Computed values

| formula | space group | case | method | remark | result | expt. |
|---|---|---|---|---|---|---|
| tetragonal chalcocite (dicopper sulfide) | - | - | Boltzmann equation in r2SCAN+rVV10 | - | Wigner coherence term as a fraction of the total lattice thermal conductivity at room temperature (r2SCAN, Boltzmann transport) 18.70 %; lattice thermal conductivity anisotropy κ_max/κ_min at room temperature (dispersion-corrected r2SCAN) 1.31; lowest directional κL at room temperature (r2SCAN+vdW) 1.01 W/m·K; mean phonon Γ/ω (r2SCAN+vdW, 300 K) 5.7 %; average κL at room temperature (BTE, r2SCAN) 1.22 W/m·K | Cu2S (phase not stated): thermal conductivity = 0.418 W/(m K) (293.2 K, electrical conductivity 370 S/cm) |
| AgZnInSe3 | Cm | start: r²SCAN, carriers: holes | G0W0@r2SCAN | - | G0W0 hole effective mass along the lightest direction 0.26 m0; assured hole DOS mass mdh from single-shot GW 1.26 m0; G0W0 Fermi surface complexity factor for holes 4.4; assured hole complexity factor (G0W0) 3.4 | - |
| Ca2Au6Ge3 | P-62m | - | r²SCAN | - | magnetic moment 0.0 μB per atom | - |
| As3Se2 | R-3m | - | optB86b-vdW | - | mean atomic volume 21 Å³/atom | - |
| CaNiGe2 | Cmcm | - | r2SCAN, for the best-conducting or the mean polarisation | above a zero of ε1 at 2.19 eV that is too damped to count | lowest plasmon energy for the most conductive or the average polarisation 15.50 eV | - |
| Pb(OH)Cl | Pnma | - | HSE | - | calculated Eg 4.4 eV | - |
| Mn2Rh | Cmcm | - | r2SCAN+DMFT at 600 K with a fixed double counting | - | T_vis of a 10 nm metal film from DMFT 15 %; calculated paramagnetic-state gap in the dynamical mean-field theory calculation of optical properties 0.0 eV; conductivity spectral weight from 0 to 0.5 eV in DMFT, normalised to its band-theory value 41 %; DMFT-calculated linear absorption coefficient for 5000 nm light 28.2 per μm; DMFT-calculated reflectivity R at λ = 5000 nm 84 %; solar-weighted absorptance of a smooth, flat surface from dynamical mean-field theory 31.1 % | - |
| La2Te | I4/mmm | - | the bands' velocities (r2SCAN, with PBEsol's spin-orbit correction) | - | plasma frequency ωp (r²SCAN, with any spin-orbit correction) 3.40 eV | - |
| CrB-type ScSi | Cmcm | (101) surface | r²SCAN | - | γ_surf 1.3 J m-2 | - |
| TlI | Fm-3m | - | r2SCAN+rVV10 | - | compression modulus 18 GPa | TlI (Cmcm): bulk modulus = 17.1 GPa |
| CaNb2O4 | Pbcm | - | r²SCAN | - | highest Γ-point phonon frequency without LO–TO splitting 708 cm^-1; phonon frequency ω of the strongest Raman-active mode with 700 < ω < 1400 cm⁻¹ 708 cm^-1; Raman scattering efficiency of the strongest peak in the 700–1400 cm⁻¹ range 0.295 10⁻⁹ per cm and steradian; integrated intensity of the strongest Raman peak between 700 and 1400 cm⁻¹ relative to the whole spectrum 0.00 %; total Raman dS/dΩ (non-LO modes, 700–1400 cm⁻¹) 0.3 10⁻⁹ per cm and steradian | - |
| TaRu2 | I4/mmm | - | r²SCAN | - | calculated Eg 0.0 eV | - |
| SrV3O7 | Pmmn | - | r2SCAN+U | - | magnetic moment 0.0 μB per atom | - |
| Hf2ZrIrN | Cmcm | (130) surface plane | r²SCAN | - | γ_surf 1.9 J m-2 | - |
| Bi2GeO5 | Pnma | - | HSE | - | calculated direct gap Eg^dir 3.59 eV; calculated E_gap with SO coupling 2.82 eV | Bi2GeO5 (orthorhombic, Cmc21): optical gap = 3.35 eV (powder, nanostructure, from absorption edge near 370 nm, nanosheet microflowers, UV-vis diffuse reflectance) |
| YPdGa | Pnma | - | r²SCAN | - | calculated density 7.48 g/cc; ΔE vs. competing phases -44 meV/atom; cohesive energy of the solid 4.64 eV atom⁻¹; electronic DOS g(EF) 0.56 per eV per atom | - |
| Y6TeO12 | R-3 | - | HSE | - | calculated direct gap Eg^dir 4.97 eV; calculated E_gap with SO coupling 4.81 eV | - |
| Nb5Sb4 | I4/m | (110) surface | r2SCAN+rVV10 | - | vacuum work function 4.2 eV | - |
| ScZrN2 | P4/mmm | - | r²SCAN | - | magnetic moment 0.0 μB per atom | - |
| ScMoO4 | P-1 | no spin | r2SCANh | - | calculated direct gap Eg^dir 1.77 eV; calculated density 4.99 g/cc | - |
| rock-salt SrO | Fm-3m | - | r²SCAN | - | calculated density 5.01 g/cc; ΔE vs. competing phases -830 meV/atom; cohesive energy of the solid 5.29 eV atom⁻¹ | density = 4.99 g/cm³ (cubic, single crystal, 300 K), cohesive energy = 1002 kJ/mol (heats of formation) |
| Ba2AuTaO6 | P21/m | (12-1) surface plane | r²SCAN | - | γ_surf 1.0 J m-2 | - |
| Zr4TaN4 | I4/m | - | r²SCAN | - | r2SCAN resistivity of a square wire of width 8 nm at room temperature 55.3 μΩ·cm | - |
| MgZnSe2 | Pmn21 | - | AMSET without the carriers' screening of phonons (r2SCAN's bands fitted to HSE06's, with spin-orbit coupling) | - | μe (AMSET, 600 K) 85 cm² V⁻¹ s⁻¹; AMSET power factor at 600 K and optimal electron doping 3.4 μW/(cm K²); S (AMSET, ne = 10¹⁹ cm⁻³, T = 600 K) -177 μV/K; peak n-type ZT at 600 K with an assumed lattice thermal conductivity 0.17; electron mobility μe at 600 K along the second-highest-mobility axis (AMSET) 83 cm² V⁻¹ s⁻¹; intrinsic electron–polar-phonon scattering rate at 600 K 107.5 per ps | - |
| SrPtO3 | Cmcm | - | HSE | - | magnetic moment 0.0 μB per atom | - |
| NaSn4Se8 | P-3m1 | - | r2SCAN+rVV10 | - | formation enthalpy -0.5 eV atom⁻¹ | - |
| calcium monoaluminate | P6322 | - | HSE | - | formation enthalpy -3.0 eV atom⁻¹ | CaAl2O4 (orthorhombic): formation enthalpy = -2326 kJ/mol |
| 1T-hafnium(IV) sulfide | P-3m1 | - | r2SCAN+rVV10 | - | lattice thermal conductivity κa at room temperature from r2SCAN BTE calculations 18.95 W/m·K; κ_lat,b (300 K, BTE, r2SCAN) 18.95 W/m·K; κph ∥ c (300 K, BTE, r2SCAN) 2.96 W/m·K; r2SCAN BTE mean free path Λ50 at 50% thermal conductivity accumulation at room temperature 90.7 nm; direction-averaged phonon thermal conductivity of the isotopically pure crystal at room temperature from the Boltzmann transport equation with r2SCAN 13.71 W/m·K; Γ_4ph/Γ_total of heat-carrying phonons at room temperature (r2SCAN, BTE) 6.0 % | - |
| rhombohedral bismuth iron oxide | R3c | - | r2SCAN+U, an upper bound | - | barrier height ΔE for switching the polarization from +P to −P 61.8 meV/atom | - |
| MgHgSeS | P3m1 | - | r2SCAN+rVV10 | - | calculated density 5.41 g/cc; ΔE vs. competing phases 133 meV/atom; cohesive energy of the solid 2.93 eV atom⁻¹ | - |
| LaMg5Ga2 | Immm | (010) surface plane | r²SCAN | - | γ_surf 0.8 J m-2 | - |
| MgHgTe2 | I-42d | temperature: 600, bands: hse06, carriers: holes, doping: 19 | perturbation theory (r2SCAN) | - | electronic contribution to the dielectric constant as entered in AMSET 7.6 | - |